DFT results

Q: What does PBEsol give for LiAlPI in P63mc (+1% biaxial strain in the (0001) plane)?
A: The lattice strain perpendicular to the (0001) planes is -0.374 %.

Task: estimate the PBEsol result for InAlO3 in R3c (+1% (0001) biaxial strain).
Answer: lattice strain perpendicular to the (0001) planes -0.722 %

Q: What does rev-vdW-DF2 give for TaWSe2Te2 in P3m1 (+2% biaxial strain in the (0001) plane)?
A: The lattice strain perpendicular to the (0001) planes is -0.836 %.

Task: estimate the PBEsol result for Mg2GeSiO6 in R3 (+1% biaxial strain in the (0001) plane).
Answer: lattice strain perpendicular to the (0001) planes -0.530 %

Task: estimate the rev-vdW-DF2 result for 2H-WTe2 in P63/mmc (+0.8% biaxial strain in the (0001) plane).
Answer: lattice strain perpendicular to the (0001) planes -0.414 %

Task: estimate the r²SCAN result for Cd4ZnS3Se2 in R3m (+0.8% (0001) biaxial strain).
Answer: lattice strain perpendicular to the (0001) planes -0.655 %

Task: estimate the r²SCAN result for Zn2SnSiO6 in R3 (-1.2% (0001) biaxial strain).
Answer: lattice strain perpendicular to the (0001) planes 0.842 %

Task: estimate the PBEsol result for ZnS in P6_3mc (-2% (0001) biaxial strain).
Answer: lattice strain perpendicular to the (0001) planes 1.332 %

Task: estimate the PBE result for GeSi3 in P3m1 (-2.4% (0001) biaxial strain).
Answer: lattice strain perpendicular to the (0001) planes 0.761 %

Q: What does PBEsol give for klockmannite CuSe in P6_3/mmc (-0.8% (0001) biaxial strain)?
A: The lattice strain perpendicular to the (0001) planes is 0.362 %.

Q: What does PBE give for hcp Co in P6_3/mmc (-4.5% (0001) biaxial strain)?
A: The lattice strain perpendicular to the (0001) planes is 2.824 %.

Task: estimate the PBE result for PtCu2 in P-3m1 (+1% biaxial strain in the (0001) plane).
Answer: lattice strain perpendicular to the (0001) planes -0.812 %